Calculated properties

HfO2 (hafnium oxide) (space group Pmn21, No. 31)
functional: PBEsol
lowest optical phonon at the zone centre (negative if imaginary): 119.1 cm⁻¹
mean lattice thermal conductivity at 300 K: 14.22 W/(m K)
mean lattice thermal conductivity at 300 K with a single isotope of each element: 14.27 W/(m K)
experimental value: HfO2 (phase not stated): thermal conductivity 1.67 W/(m K) (311 K)

NaInSiF6 (space group P312)
functional: PBEsol
lowest optical phonon at the zone centre (negative if imaginary): 37.95 cm⁻¹
mean electronic relative permittivity: 2.255
long-wavelength refractive index (mean over directions): 1.502
birefringence (extraordinary less ordinary index): 0.015

Hf3Te2 (space group I4/mmm, No. 139)
functional: HSE06+D3(BJ)
lowest optical phonon at the zone centre (negative if imaginary): 70.59 cm⁻¹

Y3Au2Ga (space group P4/mmm), +0.75% uniaxial strain along [100]
functional: MACE-MPA-0 (machine-learned potential)
lowest optical phonon at the zone centre (negative if imaginary): 41.07 cm⁻¹

HfFe4Pd (space group F-43m)
functional: MACE-MPA-0 (machine-learned potential)
lowest optical phonon at the zone centre (negative if imaginary): 121.5 cm⁻¹

CsKCa2As2 (space group P4mm, No. 99)
functional: PET-OMAD-S+D3(BJ) (machine-learned potential)
lowest optical phonon at the zone centre (negative if imaginary): 51.44 cm⁻¹

Cs2SrH4 (space group I4/mmm, No. 139)
functional: PBEsol+SOC
lowest optical phonon at the zone centre (negative if imaginary): 42.24 cm⁻¹

Sn (tin) (space group Pbam, No. 55)
functional: r2SCAN
remark: metallic, and in good metals electrons carry most of the heat; the lattice part leaves out scattering by electrons, so may be too high
lowest optical phonon at the zone centre (negative if imaginary): 29.54 cm⁻¹
mean lattice thermal conductivity at 300 K: 6.977 W/(m K)
mean lattice thermal conductivity at 300 K with a single isotope of each element: 7.144 W/(m K)
experimental value: Sn (tetragonal, I41/amd): thermal conductivity 0.64 W/(cm K) (298 K)

LiBaAs (space group P63/mmc, No. 194)
functional: PET-OMat-S (machine-learned potential)
lowest optical phonon at the zone centre (negative if imaginary): 60.37 cm⁻¹

Mg2Hg2ZnS5 (space group R3m, No. 160)
functional: PBEsol
lowest optical phonon at the zone centre (negative if imaginary): 21.56 cm⁻¹

Rb2PtSe2 (space group Immm), +3.6% biaxial strain in the (100) plane
functional: B3LYP
lowest optical phonon at the zone centre (negative if imaginary): 36.93 cm⁻¹

Pd10ZnAg (space group C2/m, No. 12)
functional: MACE-MPA-0 (machine-learned potential)
lowest optical phonon at the zone centre (negative if imaginary): 80.19 cm⁻¹